Calculations on HfOS (space group R3m) with PBE yield a calculated density of 7.79 g cm⁻³, an energy relative to competing phases of 124 meV/atom and a cohesive energy of 6.59 eV per atom.
Calculations on LiCrVO₃ (space group C2/m) with r²SCAN+U yield a volume per atom of 9.1 Å³ per atom.
Calculations on cubic CaSiO₃ perovskite with r2SCAN yield a calculated band-gap energy of 4.89 eV.
With r²SCAN+U fit to orders, we obtain for MgMn2Fe3O8 (space group Cm) (transition: Curie) a MFA Curie temperature from a fit to different magnetic orderings of 669 K and a Weiss constant from a fit to ordered spin states of -719 K.
Calculations on MnRuOs (space group Amm2) with r2SCAN yield a volume per atom of 13.5 Å³ per atom.
With PBE0, we obtain for Na₂C₂O₄ (space group P1̄) a net spin moment of 0.00 μ_B/atom.
Calculations on LiCaWF₈ (space group I4̄) with r²SCAN+U yield a calculated density of 4.77 g cm⁻³ and an energy relative to competing phases of 13 meV/atom.
Calculations on Na₂ZrWN₄ (space group I4̄) with r2SCAN yield a net spin moment of 0.00 μ_B/atom.
Experimentally, LiBr (NaCl structure, Fm-3m) has a bulk modulus of 23.52 GPa (ultrasonic). Calculations on wurtzite LiBr (space group P6₃mc) with PBE yield a bulk modulus K of 19 GPa.
Calculations on LaPO₄ (space group I4₁/amd) (gap: HSE06, wavelength: 257, thickness: 500) with r2SCAN yield a calculated Kane energy E_P of the lowest direct interband transition of 0.00 eV.
With r²SCAN+U, we obtain for Sr₆Ni₂O₉ (space group I4/m) a net spin moment of 0.00 μ_B/atom.
Calculations on Li₂As (space group Fm3̄m) with r2SCAN yield a calculated density of 2.69 g cm⁻³, an energy relative to competing phases of 230 meV/atom, a cohesive energy of 2.52 eV per atom and a N(E_F) of 0.71 per eV per atom.